Crystal & Symmetry & System & Theory & Lowest zone-center optical phonon frequency (negative if imaginary) [cm⁻¹] & Average ε_∞ & n_avg (long-wavelength limit, mean over directions) & Birefringence Δn (n_e − n_o) & measured \\
\hline
anatase TiO2 & I41/amd & -2% biaxial strain in the (001) plane & PBEsol & 144.1 & 6.622 & 2.573 & -0.127 & unstrained TiO2 (anatase, I41/amd): electronic permittivity 6.25 (single crystal, from square of refractive index), refractive index 2.55 (powder), size of the birefringence 0.073 (at 589 nm) \\